the transition state in the aqueous cleavage of the Sc-N bond of Sc(OH)2(H2O)-NHSc(OH)2(H2O) (a cluster model of ScN) by acid hydrolysis with H3O⁺, 3 further explicit waters, etchant at 1 mol/L, hydrolysis; at this point: Sc-N breaks and 2 H transfers
functional: B3LYP-D4/C-PCM
scandium–nitrogen separation along the bond to the leaving group: 2.849 angstrom
magnitude of the imaginary wavenumber: 140 cm^-1

gas-phase ligand exchange Sc(N(CH3)2)3 + Zn(C2H5)2 → Sc(N(CH3)2)2(C2H5) + Zn(N(CH3)2)(C2H5)
functional: ωB97X-D3(BJ)
Sc–N interatomic distance for the bond that reacts in the first reactant: 2.00 angstrom
Mayer bond order (MBO) of the reactive Sc–N bond in the first reactant: 0.88
atomic charge of Sc in the first reactant from Hirshfeld population analysis: 0.68 e
length of the reacting Zn–C bond in the second reactant: 1.96 angstrom
Mayer bond order of the second reactant's reacting zinc–carbon bond: 0.97
Hirshfeld charge of the zinc atom in the second reactant: 0.48 e